DFT results

We ran transition-state theory on r2SCAN+rVV10 (no better than guessing on published processes) on the initial uptake of dichlorobis(cyclopentadienyl)hafnium after the inhibitor aniline (100 Pa; a layer with a one-molecule gap in each cell wherever it stays) on W(110) (clean) vs. a-SiO2 (4.1 OH nm⁻²) (under 10 Pa of precursor) (remark: this method missed its lab check on sticking probabilities; first steps on ideal surfaces, not a film's selectivity; one patch of a glass that a learned potential made; the limits are for a further step that takes 1 s or no time; the reference surface relaxed to a lower form; the slab has a lower form; this approach missed its lab check on selectivity; uptake on SiO2 may be too low; uptake on W(110) may be too high) and found that its lower limit of log10 of the uptake rate on W(110) over that on SiO2 (150 °C) is 0.0, its lower limit of log10 of the uptake rate on W(110) over that on SiO2 (350 °C) is 1.5, its upper limit of log10 of the uptake rate on W(110) over that on SiO2 (150 °C) is 2.0 and its upper limit of log10 of the uptake rate on W(110) over that on SiO2 (350 °C) is 3.6.

When an ordered monolayer of the carboxylic acid C5H10O2 (R-COOH → RCOO* + ½ H2, R = butyl) on adsorbate-free Cu(100) surface (molecules packed at 5.26 per nm², 2 to a cell) is calculated with rev-vdW-DF2 (remark: not checked against measurements), the reaction energy per molecule (from the uncoated surface and the gas, negative if favourable) is -1.20 eV, the reaction energy per area (from the uncoated surface and the gas, negative if favourable) is -6.3 eV/nm² and the work function of the uncoated surface is 4.81 eV.

When a free-standing 1.58 nm diameter [100] nanowire of PtAl (P213) (66 atoms per repeat, as Al33Pt33, 300 K, current along the wire) is calculated with PBEsol on rescaled r2SCAN geometries (remark: not checked against measurements; the k-mesh may miscount a channel), the ballistic conductance is 4.92 G₀, the ballistic conductance per cross-sectional area is 0.195 ×10¹⁵ S/m², the ratio to the bulk's ballistic conductance per area is 0.935 and the ratio to the bulk's conductivity (at the same constant relaxation time) is 0.502.

We ran DD-r2SCAN on a substitutional F impurity at the O site adjacent to a substitutional F impurity at the O site in alpha-Al2O3 (lowest-energy configuration for each charge state) (remark: not checked against measurements) and found that its lowest principal value of the elastic dipole (positive if it expands the crystal) (charge 0) is 9.3 eV, its middle principal value of the elastic dipole (positive if it expands the crystal) (charge 0) is 17.0 eV and its highest principal value of the elastic dipole (positive if it expands the crystal) (charge 0) is 26.0 eV.

We ran transition-state theory on rev-vdW-DF2//r2SCAN+rVV10 on the reaction CHO2* + H2O → HCOOH + OH* at a full inhibitor layer of HCOOH (bound by HCOOH + OH* → CHO2* + H2O; 4.1 per nm²) on a-SiO2 (4.1 OH/nm²) (1.45 nm² supercell, gas pressure 10 Pa) (remark: r2SCAN+rVV10 missed its lab check on layers' densities and losses; one patch of a glass that a learned potential made; the reference surface relaxed to a lower form; the slab has a lower form) and found that its Arrhenius activation energy of the reaction from the adsorbed state (250 °C) is 0.32 eV, its log10 of the rate constant of the reaction from the adsorbed state in s⁻¹ (250 °C) is 7.3, its log10 of the reverse rate constant in s⁻¹ (250 °C) is 5.9, its Arrhenius activation energy of desorption of the gaseous product (250 °C) is 0.33 eV, its log10 of the rate constant of desorption of the gaseous product in s⁻¹ (250 °C) is 13.0 and its log10 of the reaction probability per collision (250 °C) is -3.8.

We ran DFT-r2SCAN on an O atom (bonded to 2 Ga and 2 Zn; 2.84 Å from the defect) at an O vacancy (charge +2; the missing O was bonded to 2 In and 2 Zn; nearest metals Zn at 2.3 Å, In at 2.5 Å, Zn at 2.6 Å, In at 3.1 Å and In at 3.3 Å) in In-Ga-Zn oxide (amorphous, 4:2:3 metal atomic ratio) (remark: not checked against measurements; a learned potential made the glass; without the cell's charged background, about 0.2 eV higher per unit of positive charge; with the core hole its sign may differ) and found that its initial-state O 1s binding-energy shift (relative to its element's mean in the defect-free film) is 0.58 eV and its initial-state O 1s binding-energy shift (relative to the same atom without the defect) is 0.39 eV.

When dissociative electron attachment to gas-phase TaO2Cl yielding O⁻ and TaOCl is calculated with B2GP-PLYP-D3(BJ)//ωB97X-D3(BJ) (remark: not checked against measurements; a ground state's spin is unsure; lacks the spin-orbit correction), the thermochemical threshold energy at 0 K is 5.74 eV.

We ran rev-vdW-DF2//r2SCAN+rVV10 on the reaction MoO2Cl* → MoO2* + Cl* (further dissociation; following MoO2Cl2 → MoO2Cl* + Cl*; the grafted Mo is bonded to three Ru of the surface) on bare Ru(0001) (1.01 nm² cell) (remark: not checked against measurements; a higher saddle may lie on the way) and found that its activation barrier is 0.53 eV and its reverse barrier is 0.21 eV.

When butanal adsorbed on Co(0001), with a full layer of H in fcc hollows (coverage 1.19 per nm², reacted: C4H9O (with H from the surface, on Co)) is calculated with r2SCAN+rVV10 (remark: not checked against measurements; other products may be lower), the reactive adsorption energy from the gas (negative if exothermic) is -1.23 eV.

We ran DFT-r2SCAN on W segregated at the Σ9 (114)[1-10] symmetric tilt grain boundary in fcc Rh (X_Rh substitutional at the GB, distance to GB plane 1.7 Å, one X atom per 1.23 nm²) (remark: this method missed its lab check) and found that its segregation energy from a substitutional site in bulk Rh (negative if bound) is 0.07 eV.

When aqueous [MoO3(C2H4NO2)]⁻ (distorted trigonal bipyramidal, singlet, ligand bound by 1 O on N and 1 carbonyl O, protonated at amide N; ligand, in any protonation state: acetohydroxamate) is calculated with B3LYP-D4/C-PCM with no outer waters, the highest harmonic wavenumber is 3573 cm-1.

We ran LAK on r2SCAN geometries on a Zn atom (bonded to 4 O at 1.85 to 2.05 Å) in amorphous In-Ga-Zn oxide (In:Ga:Zn = 1:2:1) (defect-free, quenched sample 4) (remark: such values missed their lab check; a learned potential made the glass; the sign means little, as η is near 1) and found that its quadrupole coupling C_Q of ⁶⁷Zn is 23.3 MHz.

We ran r2SCAN ΔSCF on r2SCAN+rVV10 geometries on a Ga atom (bonded to 3 C, and to O of the surface) of intact adsorbed GaMe3 on amorphous HfO2 with 6.7 OH per nm² (coverage 0.84 per nm²) (remark: not checked against measurements; one small patch, and a learned potential made the glass) and found that its core-level Ga 2p3/2 binding-energy shift (relative to Ga bonded to 3 C in gaseous GaMe3) is -2.69 eV, its initial-state part of the Ga 2p3/2 shift (relative to Ga bonded to 3 C in gaseous GaMe3) is -1.56 eV and its final-state (screening) part of the Ga 2p3/2 shift (relative to Ga bonded to 3 C in gaseous GaMe3) is -1.13 eV.

When Mg-doped m-ZrO2 (P21/c), 3.12 cat% Mg, with 1.56% compensating O vacancies (zero pressure, one Zr31MgO63 SQS) is calculated with HSE06 on r2SCAN+rVV10 geometries (remark: not checked against measurements), the highest filled level relative to the polar Pca21 phase's (aligned at the anions) is 0.00 eV and the lowest empty level relative to the polar Pca21 phase's (aligned at the anions) is -0.04 eV.

We ran rev-vdW-DF2 on the band of the Ti-F stretch of F bonded to Ti (6 modes per cell) on fluorinated anatase TiO2(001), with 4.7 terminal F per nm² (1.3 nm² supercell) (remark: not checked against measurements; the real surface's full reconstruction is left out) and found that its infrared intensity (per cell, field normal to the surface) is 190 km/mol.

When the gas-phase dissociative electron attachment e⁻ + c-C4F8 → c-C4F7⁻ + F (parent molecule: octafluorocyclobutane) is calculated with ωB97M-V//ωB97X-D3(BJ) (remark: not checked against measurements), the thermochemical threshold energy at 0 K is 1.76 eV.